DFT results

## Ga₂Al₂As₃Bi (Pm), phosphorus-for-arsenic substitution (site 2 of 3), substituted fraction x = 1/12
DFT-PBE results
a-axis lattice constant: 7.238 Å
unit-cell parameter b: 4.162 Å
unit-cell parameter c: 7.254 Å
average distance from the impurity site to the 4 nearest atoms: 2.448 Å
volume change per atom: -0.803 %

## chalcopyrite CuAlS2 (I-42d)
DFT-r2SCAN results
a-axis lattice constant: 5.293 Å
unit-cell parameter c: 10.46 Å
measured: a = 5.323, c = 10.44 Å (chalcopyrite, 298 K)

## TiGe2O6 (C2)
DFT-PBEsol results
a-axis lattice constant: 9.522 Å
unit-cell parameter b: 4.987 Å
unit-cell parameter c: 5.778 Å
mass density: 3.500 g/cc
average nearest-neighbor distance: 1.754 Å
conventional unit cell angle β: 91.48 degrees

## PtNiSi2 (Pmn21)
DFT (LDA) results
a-axis lattice constant: 3.486 Å
unit-cell parameter b: 5.318 Å
unit-cell parameter c: 5.724 Å
mass density: 9.700 g/cc
average nearest-neighbor distance: 2.332 Å
shortest nearest-neighbor distance: 2.329 Å